First-principles data

We ran r2SCAN+rVV10 on BaCaZnSe3 [Cmcm] and found that its conduction-band effective mass along a is 0.25 m_0, its electron effective mass m$_{e}$* along the b direction is 0.63 m_0 and its electron m* (∥ c) is 0.83 m_0.
When RbAgZrCl$_{6}$ [P$\bar{3}$1c] is calculated with r2SCAN+rVV10, the in-plane (ab) electron effective mass is 4.5 m_0 and the electron m* (∥ c) is 21 m_0.
When Mg$_{3}$MnCl$_{8}$ [R$\bar{3}$m] is calculated with r2SCAN+U+rVV10, the in-plane (ab) electron effective mass is 4.5 m_0 and the electron m* (∥ c) is 26 m_0.
We ran r2SCAN+rVV10 on CsBiGeS4 [P21/c] and found that its conduction-band effective mass at 8° from the a axis is 0.38 m_0, its electron effective mass m$_{e}$* along the b direction is 0.54 m_0 and its electron effective mass in a direction tilted 8 degrees from the perpendicular to the ab plane is 3.8 m_0.
When V$_{12}$O$_{29}$ [P$\bar{1}$] is calculated with r2SCAN+U, the conduction-band effective mass along a is 0.88 m_0.
We ran r2SCAN+rVV10 on KCaRhCl$_{6}$ [P$\bar{3}$1c] and found that its in-plane (ab) electron effective mass is 19 m_0 and its electron m* (∥ c) is 27 m_0.
We ran r2SCAN on Mo2O3(PO4)2 [Pnma] and found that its electron effective mass m$_{e}$* along the b direction is 1.4 m_0, its conduction-band effective mass along a is 5.5 m_0 and its electron m* (∥ c) is 8.5 m_0.
When Fr$_{4}$AuBr$_{3}$ [Cmmm] is calculated with r2SCAN+rVV10, the conduction-band effective mass along a is 0.43 m_0, the electron m* (∥ c) is 0.45 m_0 and the electron effective mass m$_{e}$* along the b direction is 2.3 m_0.